DFT results

H loss from surface-bound AlH<sub>2</sub>(acac) on Mo(110), yielding AlH(acac)* and H*, acac: acetylacetonate | RPBE//rev-vdW-DF2 (remark: this method puts whole depositions too far uphill) | reaction energy at infinite separation of the adsorbed species -0.25 eV
HCOOH* → CHOH* + O* on Ir(211) precovered with 1.6 hfac nm⁻², 1.82 nm² cell, hfac: hexafluoroacetylacetonate | r2SCAN+rVV10//rev-vdW-DF2 (remark: not checked against measurements) | reaction energy at infinite separation of the adsorbed species -0.09 eV
reaction Rh(acac)(cod)* + O* → Rh(cyclo[CCH2CH2CHCHCH2CH2CH])(acac)* + OH* on Rh(211), acac: acetylacetonate, cod: 1,5-cyclooctadiene | rev-vdW-DF2 (remark: this method puts whole depositions too far uphill; an adsorbate's ring lies on the surface, and has nearly left its metal) | reaction energy at infinite separation of the adsorbed species -0.55 eV